Simulation summary

adatom of Zr on free-standing monolayer ZrNCl (β) by r2SCAN+rVV10 (remark: a shallow level, mostly set by the cell's size; depends on the cell's size; the same atoms are lower as another defect; such values missed their lab check) -> (+/0) defect level above the top of the valence band 1.81 eV, (+/0) defect level below the bottom of the conduction band 0.38 eV, ε(+1/0) − E_vac -5.14 eV
O vacancy in the vicinity of the a-SiO2/a-Y2O3 interface, d = 4.3 Å from interface 1 into a-SiO2, local coordination 2 × Si by HSE06 (remark: one site in one model) -> net spin magnetic moment in charge state +1 1 μ_B, minimum silicon–silicon separation across the vacancy in the +1 charge state 3.85 Å, largest local magnetic moment by Hirshfeld analysis, on Si, charge state +1 0.65 μ_B
wurtzite AlN (P63mc), Li on the Al site next to Ti on the Al site, charge 0, spin 1/2, about Cs symmetry, nucleus: N with 3 Al at 1.89 Å and 1 Li at 2.34 Å, with the most spin by PBEsol on HSE06 geometries -> a_iso(¹⁴N) 13.5 MHz, axial part b of the ¹⁴N hyperfine interaction (A∥ = a_iso + 2b) 25.3 MHz, ¹⁴N nuclear quadrupole coupling constant 3.87 MHz, Voronoi spin population of the atom 0.546 electrons
gaseous AlHF2, name: difluorohydridoaluminium by G0W0@ωB97X-D3(BJ)//ωB97X-D3(BJ) (remark: not checked against measurements) -> binding energy of the occupied level numbered 2 from the HOMO, degenerate sets counted once 15.3 eV, binding energy of the occupied level numbered 3 from the HOMO, degenerate sets counted once 15.9 eV, binding energy of the occupied level numbered 4 from the HOMO, degenerate sets counted once 16.5 eV, binding energy of the occupied level numbered 5 from the HOMO, degenerate sets counted once 17.6 eV, binding energy of the occupied level numbered 6 from the HOMO, degenerate sets counted once 36.7 eV
hydrogen-terminated InN(000-1) surface, reaction Ga(CH3)3(g) + H* → Ga(CH3)2* + CH4(g) (exchange with a surface group; the molecule's C atom bonds to the surface group's H atom, and the rest of the molecule stays on the surface) at a surface N atom, θ(H) = 3/4, in-plane cell area 1.30 nm² by r2SCAN+rVV10 -> transition-state interatomic distance of the C–H bond made in the reaction 1.34 Å, transition-state interatomic distance of the Ga–C bond broken in the reaction 2.44 Å, transition-state interatomic distance of the N–H bond broken in the reaction 1.42 Å, νi(TS), lower bound 1274 cm^-1
HfAl2O5 (amorphous), reaction Hf-O + H2 → Hf-H + H-O of one molecule with one Hf-O bond, site: 2.11 Å Hf–O bond (typical), attacked Hf CN 8 (O), leaving O with 2 Al and 1 Hf neighbours at 106° and 113° to the bond, molecule present, not yet reacted by r2SCAN+rVV10 (remark: a learned potential made the glass; other bonds change too) -> Bader charge on the attacked Hf atom 2.64 e, AIM charge on the departing oxygen atom -1.55 e, Bader charge on the attacking H atom of the molecule 0.15 e, Bader charge of the transferred hydrogen -0.16 e
clean zincblende ZnS(110), etch step SF6(g) → F and SF5, at the surface (SF6 breaking its S-F bond), in-plane supercell area: 1.22 nm2 by RPBE//r2SCAN+rVV10 (remark: not checked against measurements) -> adsorption energy of the reactant in the initial state, negative when bound 0.22 eV, ΔE (separated reactants → product, best site) 1.50 eV
amorphous indium gallium zinc oxide with an atomic ratio of In:Ga:Zn = 4:2:3, O atom (neighbours Zn at 1.91 Å (which has 4 O), Zn at 1.94 Å (4 O), In at 2.01 Å (5 O); 3.25 Å from the defect) at an O vacancy (charge +2; the missing O was bonded to 1 In, 1 Ga and 1 Zn; nearest metals Zn at 2.2 Å, In at 2.2 Å, Ga at 2.3 Å, Zn at 3.3 Å and In at 3.4 Å) by LAK with a full core hole on r2SCAN geometries (remark: such values missed their lab check; a learned potential made the glass) -> defect-induced shift of the same atom's O K-edge onset -1.66 eV, O K-edge XAS spectral centroid relative to that of the same atom in the absence of the defect -0.04 eV